Relaxed structures from a DFT study of In on Hf's site next to Ta on Hf's site in HfO2 (P21/c)

They can include metastable forms and reference structures, such as a clean host or a free molecule. Learned potentials proposed many of the starting structures, and made any amorphous part.

A periodic cell (Hf46InO96Ta, charge +1, net moment 1 μB), relaxed in HSE06:
144
Lattice="-4.2463 10.3485 -5.2284 4.2463 10.3485 5.2284 11.134 -5.1742 -5.2284" pbc="T T T"
Hf 7.74 7.591 -8.994
O 6.211 6.482 -8.014
O 6.64 3.88 -7.761
O 6.71 9.083 -7.732
O 3.411 6.876 -7.052
O 8.58 6.867 -7.058
O 8.51 1.734 -7.031
Hf 5.089 2.793 -6.757
Hf 5.132 7.949 -6.754
Hf -0.006 7.989 -6.75
Hf 7.329 0.211 -6.321
In 7.292 5.266 -6.28
Hf 2.215 5.389 -6.321
Hf 2.23 10.561 -6.315
Hf 7.337 10.553 -6.315
O 9.049 -0.869 -6.031
O 3.919 4.29 -6.021
O 9.157 4.345 -5.966
O 9.026 9.377 -6.016
O -1.202 9.479 -6
O 3.939 9.463 -6.028
O 10.903 -3.83 -5.371
O 5.76 1.308 -5.342
O 10.909 1.354 -5.344
O 0.644 6.509 -5.347
O 5.785 6.507 -5.302
O 10.887 6.5 -5.327
O 0.649 11.676 -5.338
O 5.775 11.677 -5.349
O 10.891 11.675 -5.342
O 6.199 3.785 -5.084
O 1.121 9.025 -5.106
O 6.254 9.014 -5.115
O 8.091 0.907 -4.443
O 2.956 6.056 -4.436
O 8.219 6.059 -4.364
O -2.18 11.239 -4.365
O 2.973 11.232 -4.443
O 8.098 11.22 -4.45
Hf 9.781 -0.203 -4.145
Ta 9.788 4.945 -4.13
Hf 4.663 4.959 -4.134
Hf -0.452 10.135 -4.128
Hf 4.678 10.119 -4.145
Hf 9.798 10.122 -4.136
Hf 9.798 15.314 -4.133
Hf 6.869 2.358 -3.705
Hf 12.037 2.362 -3.693
Hf 1.778 7.547 -3.704
Hf 6.903 7.538 -3.692
Hf 12.029 7.54 -3.706
Hf 1.792 12.719 -3.716
Hf 6.9 12.712 -3.705
Hf 12.014 12.73 -3.694
O 8.641 3.537 -3.451
O 8.616 -1.691 -3.406
O 3.481 3.467 -3.394
O 3.486 8.646 -3.404
O 8.605 8.649 -3.393
O -1.651 8.655 -3.389
O -1.633 13.824 -3.386
O 3.496 13.81 -3.419
O 8.592 13.82 -3.413
O 10.432 6.364 -2.786
O 5.333 1.258 -2.728
O 10.451 1.259 -2.728
O 0.202 6.437 -2.732
O 5.328 6.424 -2.718
O 0.192 11.622 -2.717
O 5.325 11.594 -2.732
O 10.455 11.577 -2.728
O 5.334 16.785 -2.735
O 5.808 -1.252 -2.495
O 0.67 3.923 -2.505
O 5.809 3.912 -2.49
O 10.896 3.933 -2.525
O 0.676 9.097 -2.48
O 5.813 9.076 -2.504
O 10.926 9.064 -2.503
O 0.713 14.289 -2.501
O 5.804 14.263 -2.506
O 2.513 1.705 -1.801
O 7.661 1.72 -1.838
O 12.777 1.689 -1.822
O 2.524 6.879 -1.824
O 7.639 6.88 -1.809
O 12.747 6.887 -1.829
O 7.642 12.035 -1.833
O 2.51 12.06 -1.821
O 2.525 17.25 -1.815
Hf -0.906 2.809 -1.549
Hf 4.228 2.802 -1.519
Hf 9.367 2.797 -1.511
Hf -0.898 7.971 -1.53
Hf 4.236 7.97 -1.526
Hf 9.341 7.981 -1.519
Hf -0.775 13.203 -1.525
Hf 4.237 13.15 -1.53
Hf 1.327 0.208 -1.086
Hf 1.336 5.398 -1.098
Hf 6.456 5.384 -1.081
Hf 11.591 5.384 -1.08
Hf 1.343 10.566 -1.08
Hf 6.452 10.557 -1.087
Hf 1.361 15.771 -1.08
O 3.038 4.29 -0.787
O 8.175 4.289 -0.802
O 13.294 4.291 -0.794
O 3.035 9.455 -0.786
O 8.166 9.455 -0.784
O 3.056 14.652 -0.802
O 4.888 6.504 -0.111
O 10.019 6.502 -0.133
O 4.886 11.675 -0.12
O 5.36 3.842 0.118
O 10.493 3.837 0.103
O 0.223 3.863 0.096
O 5.36 9.016 0.114
O 10.491 9.018 0.115
O 0.255 14.2 0.105
O 5.366 14.188 0.112
O 0.235 19.372 0.11
O 0.204 9.065 0.184
O 2.081 6.059 0.789
O 7.208 6.051 0.802
O 12.331 6.06 0.787
O 2.086 11.234 0.792
O 7.205 11.232 0.792
O 2.085 16.414 0.802
Hf 3.79 4.965 1.084
Hf 8.922 4.962 1.084
Hf 3.795 10.133 1.088
Hf 8.915 10.131 1.089
Hf 3.799 15.312 1.081
Hf 6.023 7.549 1.526
Hf 11.153 7.551 1.527
Hf 6.019 12.72 1.528
O 2.6 8.647 1.829
O 7.73 8.649 1.83
O 2.601 13.816 1.806
O 4.452 6.439 2.502
O 4.446 11.607 2.493
O 4.924 9.099 2.732
Hf 3.355 7.977 3.705

A periodic cell (Hf46InO96Ta), relaxed in HSE06:
144
Lattice="-4.2463 10.3485 -5.2284 4.2463 10.3485 5.2284 11.134 -5.1742 -5.2284" pbc="T T T"
Hf 7.774 7.539 -8.926
O 6.148 6.486 -8.028
O 6.657 3.9 -7.767
O 6.681 9.114 -7.73
O 8.513 6.929 -7.06
O 8.521 1.723 -7.039
O 3.4 6.889 -7.043
Hf 5.112 2.812 -6.759
Hf -0.016 7.976 -6.753
Hf 5.142 7.952 -6.755
Hf 7.337 0.214 -6.318
In 7.36 5.339 -6.32
Hf 2.217 5.394 -6.317
Hf 2.229 10.563 -6.312
Hf 7.341 10.562 -6.313
O 9.052 -0.875 -6.024
O 3.924 4.3 -6.026
O -1.201 9.461 -6.016
O 3.936 9.465 -6.023
O 9.065 9.493 -6.031
O 9.157 4.306 -5.934
O 10.898 -3.847 -5.37
O 5.765 1.315 -5.344
O 10.912 1.346 -5.343
O 0.641 6.507 -5.345
O 5.79 6.514 -5.298
O 10.867 6.468 -5.321
O 0.648 11.68 -5.345
O 5.768 11.683 -5.344
O 10.894 11.68 -5.34
O 6.218 3.799 -5.098
O 1.118 9.021 -5.103
O 6.258 9.021 -5.113
O 8.097 0.907 -4.443
O 2.96 6.057 -4.434
O -2.166 11.23 -4.443
O 2.967 11.233 -4.438
O 8.084 11.225 -4.427
O 8.215 6.031 -4.316
Hf 9.797 -0.215 -4.137
Ta 9.789 4.939 -4.123
Hf 4.684 4.965 -4.148
Hf -0.459 10.136 -4.138
Hf 4.676 10.124 -4.146
Hf 9.801 10.132 -4.144
Hf 9.799 15.32 -4.139
Hf 6.879 2.364 -3.716
Hf 12.041 2.363 -3.695
Hf 1.776 7.544 -3.699
Hf 6.907 7.538 -3.698
Hf 12.024 7.545 -3.71
Hf 1.772 12.722 -3.701
Hf 6.903 12.72 -3.697
Hf 12.017 12.733 -3.699
O 8.599 -1.683 -3.403
O 3.49 3.469 -3.408
O 8.647 3.518 -3.439
O 3.486 8.644 -3.403
O 8.617 8.638 -3.413
O -1.65 8.658 -3.385
O -1.637 13.819 -3.416
O 3.49 13.813 -3.415
O 8.598 13.824 -3.413
O 10.437 6.375 -2.776
O 5.337 1.26 -2.736
O 10.451 1.275 -2.731
O 0.204 6.426 -2.731
O 5.33 6.426 -2.717
O 0.204 11.602 -2.724
O 5.328 11.598 -2.729
O 10.46 11.592 -2.728
O 5.33 16.781 -2.735
O 5.798 -1.252 -2.492
O 0.675 3.915 -2.499
O 5.815 3.917 -2.497
O 10.894 3.945 -2.527
O 0.678 9.085 -2.475
O 5.814 9.08 -2.507
O 10.928 9.073 -2.496
O 0.68 14.266 -2.502
O 5.802 14.268 -2.503
O 2.527 1.703 -1.827
O 7.657 1.721 -1.834
O 12.761 1.726 -1.81
O 2.521 6.877 -1.816
O 7.631 6.899 -1.798
O 12.748 6.892 -1.823
O 2.519 12.053 -1.82
O 7.645 12.055 -1.819
O 2.517 17.227 -1.819
Hf -0.897 2.804 -1.53
Hf 4.234 2.805 -1.529
Hf 9.366 2.796 -1.512
Hf -0.891 7.967 -1.523
Hf 4.235 7.972 -1.526
Hf 9.345 7.984 -1.523
Hf -0.924 13.137 -1.535
Hf 4.234 13.152 -1.53
Hf 1.334 0.218 -1.093
Hf 1.336 5.383 -1.086
Hf 6.457 5.389 -1.083
Hf 11.589 5.392 -1.081
Hf 1.333 10.569 -1.084
Hf 6.458 10.564 -1.092
Hf 1.328 15.735 -1.086
O 3.049 4.293 -0.794
O 8.177 4.296 -0.805
O 13.292 4.299 -0.802
O 3.036 9.459 -0.79
O 8.175 9.469 -0.796
O 3.044 14.641 -0.797
O 4.888 6.506 -0.108
O 10.011 6.508 -0.133
O 4.89 11.679 -0.121
O 0.228 3.849 0.112
O 5.366 3.844 0.114
O 10.492 3.84 0.105
O 5.363 9.019 0.109
O 10.489 9.021 0.119
O 0.234 14.178 0.114
O 5.362 14.193 0.112
O 0.236 19.368 0.101
O 0.223 9.054 0.184
O 7.204 6.048 0.801
O 2.082 6.052 0.8
O 12.317 6.057 0.79
O 2.086 11.241 0.787
O 7.205 11.227 0.791
O 2.078 16.406 0.798
Hf 3.798 4.955 1.094
Hf 8.919 4.961 1.084
Hf 3.796 10.135 1.083
Hf 8.917 10.133 1.089
Hf 3.789 15.308 1.083
Hf 6.018 7.545 1.529
Hf 11.152 7.555 1.533
Hf 6.024 12.724 1.523
O 2.606 8.649 1.824
O 7.731 8.64 1.818
O 2.601 13.815 1.815
O 4.443 6.433 2.504
O 4.449 11.608 2.489
O 4.926 9.093 2.722
Hf 3.356 7.982 3.705

A periodic cell (Hf46InO96Ta, charge -1, net moment 1 μB), relaxed in HSE06:
144
Lattice="-4.2463 10.3485 -5.2284 4.2463 10.3485 5.2284 11.134 -5.1742 -5.2284" pbc="T T T"
Hf 7.775 7.535 -8.927
O 6.146 6.489 -8.033
O 6.659 3.907 -7.76
O 6.682 9.109 -7.732
O 8.519 6.928 -7.075
O 8.523 1.721 -7.038
O 3.393 6.885 -7.043
Hf 5.116 2.815 -6.756
Hf 5.141 7.948 -6.755
Hf -0.016 7.974 -6.754
Hf 7.339 0.217 -6.319
In 7.375 5.343 -6.29
Hf 2.212 5.391 -6.312
Hf 2.227 10.559 -6.313
Hf 7.34 10.565 -6.316
O 9.05 -0.884 -6.024
O 3.915 4.293 -6.023
O 9.176 4.299 -5.964
O -1.2 9.463 -6.021
O 3.936 9.462 -6.024
O 9.062 9.488 -6.026
O 10.9 -3.849 -5.373
O 5.768 1.313 -5.348
O 10.902 1.33 -5.341
O 0.636 6.505 -5.342
O 5.746 6.514 -5.309
O 10.883 6.492 -5.34
O 0.648 11.677 -5.345
O 5.77 11.679 -5.344
O 10.896 11.687 -5.341
O 6.21 3.796 -5.095
O 1.118 9.016 -5.114
O 6.261 9.019 -5.116
O 8.093 0.891 -4.437
O 2.951 6.046 -4.429
O -2.164 11.227 -4.446
O 2.963 11.223 -4.432
O 8.09 11.24 -4.436
O 8.176 6.089 -4.349
Ta 9.817 4.94 -4.151
Hf 9.799 -0.219 -4.136
Hf 4.686 4.967 -4.148
Hf -0.456 10.132 -4.14
Hf 4.682 10.122 -4.146
Hf 9.801 10.134 -4.139
Hf 9.797 15.322 -4.139
Hf 6.904 2.374 -3.705
Hf 12.031 2.375 -3.703
Hf 1.775 7.542 -3.701
Hf 6.923 7.525 -3.707
Hf 12.002 7.515 -3.705
Hf 1.773 12.717 -3.699
Hf 6.902 12.721 -3.701
Hf 12.019 12.737 -3.694
O 8.597 -1.688 -3.404
O 3.488 3.47 -3.406
O 8.636 3.483 -3.404
O -1.642 8.648 -3.397
O 3.49 8.633 -3.414
O 8.606 8.675 -3.39
O -1.637 13.823 -3.421
O 3.488 13.811 -3.413
O 8.595 13.831 -3.408
O 5.337 1.26 -2.732
O 10.455 1.264 -2.731
O 0.208 6.418 -2.731
O 5.328 6.426 -2.717
O 10.414 6.439 -2.713
O 0.205 11.6 -2.73
O 5.328 11.607 -2.734
O 10.457 11.603 -2.729
O 5.324 16.781 -2.726
O 5.799 -1.253 -2.496
O 0.673 3.911 -2.499
O 5.81 3.919 -2.491
O 10.918 3.924 -2.512
O 0.687 9.085 -2.505
O 5.801 9.097 -2.501
O 10.936 9.089 -2.496
O 0.68 14.265 -2.5
O 5.798 14.27 -2.5
O 2.526 1.705 -1.824
O 7.65 1.713 -1.816
O 12.77 1.717 -1.818
O 2.519 6.882 -1.815
O 7.624 6.91 -1.786
O 12.768 6.867 -1.831
O 2.521 12.054 -1.823
O 7.646 12.055 -1.822
O 2.514 17.229 -1.813
Hf -0.901 2.801 -1.536
Hf 4.238 2.804 -1.53
Hf 9.36 2.807 -1.523
Hf -0.877 7.969 -1.521
Hf 4.24 7.975 -1.532
Hf 9.356 7.978 -1.525
Hf -0.922 13.138 -1.534
Hf 4.23 13.148 -1.53
Hf 1.334 0.217 -1.094
Hf 1.336 5.383 -1.085
Hf 6.459 5.394 -1.084
Hf 11.575 5.392 -1.092
Hf 1.328 10.558 -1.082
Hf 6.463 10.563 -1.093
Hf 1.324 15.733 -1.081
O 3.05 4.295 -0.798
O 8.171 4.299 -0.791
O 13.29 4.295 -0.8
O 3.059 9.473 -0.805
O 8.172 9.476 -0.786
O 3.043 14.643 -0.798
O 4.888 6.507 -0.109
O 10.004 6.505 -0.108
O 4.896 11.679 -0.123
O 0.231 3.845 0.11
O 5.363 3.842 0.117
O 10.488 3.843 0.11
O 0.296 9.019 0.115
O 5.369 9.016 0.114
O 10.491 9.015 0.117
O 0.232 14.184 0.122
O 5.357 14.19 0.115
O 0.236 19.372 0.104
O 7.198 6.046 0.81
O 2.081 6.054 0.796
O 12.318 6.06 0.784
O 2.097 11.239 0.779
O 7.207 11.23 0.797
O 2.074 16.403 0.802
Hf 3.795 4.956 1.092
Hf 8.918 4.962 1.089
Hf 3.796 10.134 1.077
Hf 8.921 10.135 1.086
Hf 3.78 15.3 1.088
Hf 6.017 7.545 1.532
Hf 11.149 7.55 1.533
Hf 6.026 12.724 1.524
O 2.615 8.643 1.818
O 7.732 8.639 1.82
O 2.594 13.808 1.815
O 4.445 6.43 2.504
O 4.455 11.604 2.486
O 4.927 9.091 2.726
Hf 3.35 7.984 3.704

A periodic cell (Hf46InO96Ta, charge +1, net moment 1 μB), relaxed in DD-r2SCAN (22% exact exchange):
144
Lattice="-4.2408 10.328 -5.2028 4.2408 10.328 5.2028 11.0645 -5.164 -5.2028" pbc="T T T"
Hf 7.677 7.575 -8.951
O 6.157 6.462 -7.963
O 6.589 3.873 -7.726
O 6.662 9.063 -7.696
O 8.432 1.752 -6.976
O 3.359 6.881 -6.998
O 8.502 6.873 -6.992
Hf 5.047 2.782 -6.723
Hf 5.087 7.93 -6.718
Hf -0.024 7.968 -6.716
Hf 7.273 0.207 -6.288
Hf 2.183 5.374 -6.289
Hf 2.198 10.536 -6.283
Hf 7.281 10.527 -6.282
In 7.231 5.252 -6.248
O 9.002 -0.848 -6.018
O 3.897 4.302 -6.009
O 9.104 4.362 -5.957
O 8.977 9.376 -5.999
O -1.201 9.478 -5.988
O 3.915 9.463 -6.016
O 10.825 -3.823 -5.337
O 5.71 1.307 -5.309
O 10.831 1.352 -5.311
O 0.617 6.497 -5.314
O 5.735 6.495 -5.271
O 10.808 6.489 -5.292
O 0.622 11.654 -5.306
O 5.723 11.655 -5.316
O 10.814 11.652 -5.309
O 6.16 3.775 -5.063
O 1.106 9.004 -5.085
O 6.214 8.992 -5.092
O 8.025 0.883 -4.401
O 2.912 6.023 -4.394
O 2.929 11.187 -4.401
O 8.03 11.178 -4.408
O 8.146 6.024 -4.323
O -2.198 11.195 -4.329
Hf 9.724 -0.201 -4.123
Ta 9.726 4.94 -4.11
Hf 4.629 4.951 -4.113
Hf -0.463 10.118 -4.108
Hf 4.644 10.102 -4.122
Hf 9.739 10.104 -4.114
Hf 9.74 15.284 -4.11
Hf 6.824 2.356 -3.686
Hf 11.964 2.36 -3.675
Hf 1.755 7.535 -3.684
Hf 6.854 7.525 -3.671
Hf 11.958 7.527 -3.685
Hf 1.769 12.695 -3.697
Hf 6.852 12.69 -3.685
Hf 11.941 12.707 -3.675
O 8.6 3.508 -3.451
O 8.578 -1.71 -3.407
O 3.467 3.438 -3.395
O -1.641 8.618 -3.388
O 3.472 8.607 -3.404
O 8.567 8.609 -3.392
O -1.623 13.775 -3.382
O 3.482 13.76 -3.419
O 8.553 13.771 -3.413
O 10.364 6.35 -2.764
O 5.291 1.252 -2.708
O 10.385 1.252 -2.709
O 0.185 6.422 -2.711
O 5.287 6.408 -2.698
O 0.173 11.596 -2.697
O 5.282 11.568 -2.711
O 10.387 11.552 -2.707
O 5.292 16.748 -2.715
O 5.778 -1.249 -2.487
O 0.665 3.916 -2.496
O 5.778 3.906 -2.482
O 10.84 3.926 -2.517
O 10.871 9.048 -2.495
O 0.67 9.08 -2.472
O 5.782 9.06 -2.495
O 5.773 14.236 -2.497
O 0.708 14.263 -2.493
O 2.48 1.721 -1.774
O 7.603 1.734 -1.81
O 12.693 1.705 -1.794
O 2.49 6.885 -1.795
O 7.581 6.885 -1.779
O 12.663 6.893 -1.8
O 7.583 12.031 -1.803
O 2.474 12.057 -1.791
O 2.492 17.237 -1.787
Hf -0.905 2.799 -1.54
Hf 4.204 2.792 -1.51
Hf 9.317 2.788 -1.502
Hf -0.9 7.954 -1.52
Hf 4.211 7.951 -1.517
Hf 9.292 7.961 -1.511
Hf 4.212 13.12 -1.52
Hf -0.769 13.177 -1.514
Hf 1.316 0.204 -1.08
Hf 1.323 5.384 -1.092
Hf 6.419 5.369 -1.074
Hf 11.528 5.368 -1.074
Hf 1.329 10.54 -1.073
Hf 6.415 10.532 -1.08
Hf 1.35 15.737 -1.074
O 3.034 4.301 -0.8
O 8.146 4.299 -0.814
O 13.24 4.301 -0.807
O 3.031 9.457 -0.8
O 8.137 9.456 -0.797
O 3.053 14.643 -0.814
O 4.856 6.492 -0.103
O 9.963 6.49 -0.125
O 4.853 11.653 -0.112
O 5.338 3.831 0.114
O 10.447 3.826 0.099
O 0.228 3.85 0.092
O 5.339 8.995 0.109
O 10.446 8.997 0.111
O 0.262 14.169 0.102
O 5.346 14.157 0.108
O 0.239 19.33 0.106
O 0.207 9.043 0.175
O 2.056 6.025 0.804
O 7.158 6.017 0.819
O 12.259 6.026 0.803
O 2.061 11.189 0.808
O 7.156 11.188 0.808
O 2.062 16.36 0.818
Hf 3.775 4.957 1.08
Hf 8.882 4.955 1.081
Hf 3.78 10.115 1.085
Hf 8.875 10.113 1.085
Hf 3.785 15.284 1.078
Hf 5.995 7.536 1.519
Hf 11.101 7.538 1.521
Hf 5.991 12.697 1.522
O 2.605 8.608 1.803
O 7.712 8.609 1.803
O 2.607 13.766 1.78
O 4.429 6.423 2.496
O 4.423 11.581 2.487
O 4.913 9.081 2.714
Hf 3.35 7.956 3.688

A periodic cell (Hf46InO96Ta), relaxed in DD-r2SCAN (22% exact exchange):
144
Lattice="-4.2408 10.328 -5.2028 4.2408 10.328 5.2028 11.0645 -5.164 -5.2028" pbc="T T T"
Hf 7.708 7.526 -8.879
O 6.091 6.467 -7.977
O 6.608 3.895 -7.732
O 6.631 9.098 -7.697
O 8.444 1.741 -6.986
O 3.348 6.896 -6.99
O 8.435 6.934 -7.003
Hf 5.07 2.804 -6.725
Hf 5.097 7.935 -6.719
Hf -0.034 7.957 -6.719
Hf 7.282 0.211 -6.287
In 7.301 5.328 -6.289
Hf 2.186 5.38 -6.286
Hf 2.197 10.539 -6.281
Hf 7.285 10.538 -6.282
O 9.005 -0.853 -6.012
O 3.902 4.312 -6.015
O -1.199 9.463 -6.003
O 3.913 9.467 -6.01
O 9.018 9.496 -6.02
O 9.104 4.318 -5.921
O 10.822 -3.837 -5.335
O 5.715 1.316 -5.312
O 10.836 1.345 -5.31
O 0.616 6.496 -5.312
O 5.74 6.504 -5.268
O 10.79 6.456 -5.287
O 0.622 11.659 -5.313
O 5.717 11.662 -5.311
O 10.819 11.66 -5.308
O 6.182 3.794 -5.079
O 1.104 9.002 -5.083
O 6.218 9.002 -5.092
O 8.031 0.886 -4.404
O 2.918 6.025 -4.393
O -2.183 11.189 -4.402
O 2.925 11.192 -4.398
O 8.016 11.181 -4.386
O 8.144 5.999 -4.279
Hf 9.739 -0.21 -4.116
Ta 9.729 4.934 -4.104
Hf 4.651 4.959 -4.128
Hf -0.467 10.119 -4.116
Hf 4.642 10.108 -4.124
Hf 9.742 10.116 -4.123
Hf 9.741 15.292 -4.117
Hf 6.834 2.365 -3.697
Hf 11.969 2.362 -3.676
Hf 1.755 7.532 -3.68
Hf 6.86 7.527 -3.681
Hf 11.953 7.534 -3.69
Hf 1.751 12.701 -3.682
Hf 6.856 12.698 -3.679
Hf 11.946 12.712 -3.68
O 8.561 -1.699 -3.403
O 3.478 3.443 -3.409
O 8.606 3.492 -3.437
O -1.638 8.622 -3.385
O 3.473 8.607 -3.403
O 8.58 8.599 -3.415
O -1.624 13.77 -3.415
O 3.477 13.767 -3.414
O 8.56 13.775 -3.415
O 10.369 6.362 -2.755
O 5.297 1.256 -2.716
O 10.385 1.271 -2.712
O 0.188 6.412 -2.711
O 5.29 6.412 -2.698
O 0.188 11.578 -2.703
O 5.286 11.573 -2.71
O 10.393 11.568 -2.709
O 5.289 16.746 -2.715
O 5.768 -1.246 -2.485
O 0.67 3.91 -2.491
O 5.785 3.912 -2.49
O 10.839 3.94 -2.52
O 0.673 9.07 -2.468
O 5.785 9.065 -2.499
O 10.873 9.059 -2.489
O 0.675 14.241 -2.494
O 5.772 14.242 -2.495
O 2.494 1.72 -1.799
O 7.601 1.737 -1.808
O 12.677 1.745 -1.782
O 2.489 6.885 -1.788
O 7.575 6.906 -1.772
O 12.666 6.899 -1.794
O 2.486 12.049 -1.791
O 7.587 12.052 -1.791
O 2.485 17.213 -1.792
Hf -0.896 2.795 -1.521
Hf 4.211 2.797 -1.52
Hf 9.317 2.788 -1.503
Hf -0.891 7.95 -1.514
Hf 4.211 7.954 -1.518
Hf 9.298 7.965 -1.516
Hf -0.923 13.107 -1.526
Hf 4.21 13.123 -1.521
Hf 1.323 0.215 -1.087
Hf 1.324 5.369 -1.08
Hf 6.421 5.376 -1.077
Hf 11.528 5.379 -1.075
Hf 1.322 10.544 -1.078
Hf 6.422 10.541 -1.086
Hf 1.317 15.701 -1.08
O 3.046 4.305 -0.807
O 8.148 4.307 -0.817
O 13.24 4.312 -0.816
O 3.034 9.462 -0.803
O 8.147 9.471 -0.81
O 3.041 14.633 -0.81
O 4.857 6.495 -0.102
O 9.955 6.498 -0.126
O 4.859 11.658 -0.114
O 0.234 3.839 0.108
O 5.347 3.835 0.109
O 10.447 3.831 0.1
O 5.343 8.999 0.104
O 10.445 9.002 0.113
O 0.239 14.147 0.109
O 5.343 14.163 0.108
O 0.241 19.328 0.096
O 0.228 9.033 0.176
O 2.058 6.019 0.816
O 7.157 6.017 0.815
O 12.245 6.025 0.805
O 2.063 11.198 0.803
O 7.157 11.185 0.806
O 2.055 16.353 0.814
Hf 3.783 4.948 1.09
Hf 8.88 4.955 1.08
Hf 3.782 10.119 1.079
Hf 8.878 10.116 1.085
Hf 3.775 15.282 1.08
Hf 5.991 7.533 1.522
Hf 11.1 7.543 1.525
Hf 5.998 12.702 1.516
O 2.612 8.611 1.797
O 7.713 8.603 1.792
O 2.608 13.768 1.79
O 4.422 6.419 2.498
O 4.427 11.584 2.484
O 4.915 9.078 2.705
Hf 3.352 7.964 3.688

A periodic cell (Hf46InO96Ta, charge -1, net moment 1 μB), relaxed in DD-r2SCAN (22% exact exchange):
144
Lattice="-4.2408 10.328 -5.2028 4.2408 10.328 5.2028 11.0645 -5.164 -5.2028" pbc="T T T"
Hf 7.71 7.523 -8.881
O 6.09 6.47 -7.982
O 6.611 3.901 -7.726
O 6.633 9.093 -7.698
O 8.447 1.738 -6.986
O 3.342 6.893 -6.989
O 8.442 6.933 -7.02
Hf 5.075 2.807 -6.722
Hf 5.096 7.931 -6.719
Hf -0.033 7.956 -6.72
Hf 7.284 0.214 -6.288
In 7.317 5.334 -6.261
Hf 2.182 5.378 -6.281
Hf 2.196 10.536 -6.282
Hf 7.285 10.542 -6.285
O 9.003 -0.861 -6.011
O 3.894 4.306 -6.011
O 9.125 4.312 -5.956
O -1.196 9.467 -6.01
O 3.912 9.465 -6.011
O 9.015 9.491 -6.014
O 10.825 -3.838 -5.338
O 5.718 1.315 -5.316
O 10.826 1.329 -5.309
O 0.611 6.495 -5.31
O 5.696 6.505 -5.279
O 10.811 6.484 -5.31
O 0.622 11.657 -5.314
O 5.72 11.658 -5.312
O 10.821 11.667 -5.309
O 6.176 3.791 -5.076
O 1.105 8.996 -5.094
O 6.221 9.001 -5.095
O 8.027 0.87 -4.397
O 2.91 6.014 -4.388
O -2.181 11.186 -4.405
O 2.921 11.182 -4.391
O 8.024 11.199 -4.396
O 8.105 6.063 -4.315
Hf 9.742 -0.215 -4.115
Ta 9.756 4.933 -4.134
Hf 4.654 4.961 -4.128
Hf -0.463 10.116 -4.119
Hf 4.648 10.107 -4.124
Hf 9.743 10.119 -4.117
Hf 9.74 15.295 -4.117
Hf 6.858 2.374 -3.687
Hf 11.96 2.374 -3.684
Hf 1.754 7.531 -3.683
Hf 6.874 7.516 -3.689
Hf 11.932 7.507 -3.686
Hf 1.752 12.697 -3.681
Hf 6.856 12.7 -3.682
Hf 11.948 12.717 -3.676
O 8.56 -1.704 -3.405
O 3.476 3.443 -3.408
O 8.597 3.456 -3.402
O -1.629 8.611 -3.4
O 3.477 8.597 -3.414
O 8.567 8.64 -3.39
O -1.624 13.774 -3.423
O 3.475 13.765 -3.413
O 8.558 13.783 -3.409
O 5.296 1.257 -2.713
O 10.39 1.26 -2.711
O 0.193 6.404 -2.712
O 5.288 6.413 -2.698
O 10.351 6.424 -2.696
O 0.19 11.577 -2.712
O 5.287 11.583 -2.714
O 10.392 11.578 -2.71
O 5.284 16.746 -2.707
O 5.769 -1.247 -2.489
O 0.669 3.907 -2.491
O 5.78 3.915 -2.484
O 10.864 3.917 -2.503
O 0.683 9.071 -2.498
O 5.772 9.083 -2.493
O 10.881 9.074 -2.488
O 0.676 14.241 -2.492
O 5.77 14.245 -2.491
O 2.493 1.724 -1.795
O 7.593 1.73 -1.788
O 12.688 1.735 -1.79
O 2.487 6.89 -1.787
O 7.568 6.916 -1.76
O 12.687 6.875 -1.803
O 2.489 12.052 -1.795
O 7.589 12.053 -1.794
O 2.482 17.216 -1.786
Hf -0.899 2.793 -1.526
Hf 4.215 2.796 -1.522
Hf 9.312 2.798 -1.515
Hf -0.876 7.952 -1.513
Hf 4.216 7.957 -1.523
Hf 9.307 7.96 -1.516
Hf -0.92 13.11 -1.525
Hf 4.207 13.12 -1.521
Hf 1.323 0.215 -1.088
Hf 1.324 5.37 -1.079
Hf 6.423 5.381 -1.079
Hf 11.513 5.378 -1.087
Hf 1.318 10.536 -1.077
Hf 6.427 10.54 -1.087
Hf 1.312 15.7 -1.076
O 3.048 4.309 -0.812
O 8.143 4.312 -0.804
O 13.237 4.308 -0.814
O 3.055 9.476 -0.818
O 8.145 9.478 -0.799
O 3.04 14.635 -0.811
O 4.857 6.498 -0.103
O 9.949 6.495 -0.102
O 4.865 11.659 -0.116
O 0.237 3.836 0.106
O 5.344 3.834 0.111
O 10.443 3.835 0.106
O 0.299 8.996 0.109
O 5.35 8.997 0.109
O 10.447 8.997 0.112
O 0.238 14.156 0.116
O 5.338 14.162 0.11
O 0.243 19.332 0.099
O 2.059 6.023 0.811
O 7.151 6.015 0.824
O 12.247 6.028 0.8
O 2.075 11.199 0.794
O 7.159 11.187 0.813
O 2.052 16.351 0.817
Hf 3.781 4.951 1.087
Hf 8.879 4.956 1.085
Hf 3.782 10.119 1.074
Hf 8.882 10.12 1.082
Hf 3.767 15.274 1.083
Hf 5.991 7.535 1.524
Hf 11.098 7.539 1.526
Hf 5.999 12.703 1.517
O 2.621 8.606 1.791
O 7.714 8.602 1.793
O 2.601 13.763 1.79
O 4.424 6.416 2.497
O 4.433 11.581 2.481
O 4.917 9.077 2.708
Hf 3.346 7.966 3.687
